r²SCAN ΔSCF on r²SCAN+rVV10 geometries gives a surface Al atom (bonded to 3 N, and to F of the adsorbate; 1.8 Å below the adsorbate-free surface's top heavy atom) beside intact adsorbed HF on AlN(0001) with 0.75 F per top-layer Al atom (at a coverage of 1.00/nm²) (remark: its lab check passed, but had no case like this; the slab has an unscreened polarization field; partly dissociated, with a bond stretched by over 18%; the slab's own field lowers the top's lines by roughly 0.55 eV against the substrate's; its calibration, in a metal, may not carry over; a bond of the surface opens) an Al 2p3/2 core ionization energy (relative to the vacuum level of the surface with no adsorbate, calibrated using one experimental peak) of 80.46 eV.